With r2SCAN+rVV10, we obtain for PbAcO2Cl (I4mm) a nearest-neighbour bond length d(Pb–O) of 2.36 angstrom, a nearest-neighbour bond length d(Ac–O) of 2.42 angstrom and a nearest-neighbour bond length d(Ac–Cl) of 3.31 angstrom.
Calculations on Cu4CoGe2S7 (C2, #5) with r2SCAN yield a stiffness matrix element C11 of 134 GPa, a stiffness matrix element C12 of 67.1 GPa, a stiffness matrix element C13 of 49.1 GPa, a stiffness matrix element C22 of 115 GPa, a stiffness matrix element C23 of 69.5 GPa and a stiffness matrix element C33 of 129 GPa.